1. NbWO4 [F222]: PBE D(E) averaged from about 0.4 eV below to about 0.4 eV above EF 0.239 states/eV per atom
2. trigonal InAlN₂(11-20) [P3m1], 8.3-Å-thick slab: HSE06@PBE CBM depth below vacuum 4.0 eV
3. Zn2SSe [R3m], (11-20) surface, 5.9 Å film: PBE ionisation energy 5.9 eV
4. monoclinic Hf₂Ti₂N₄Br₃Cl [Pm]: PBE+D3(BJ) density 5.648 g/cm3, avg. NN distance rNN 2.228 Å, a-axis lattice constant 8.033 Å, cell parameter along the b axis 3.446 Å, lattice parameter c 9.239 Å, β (conventional cell) 115.7 °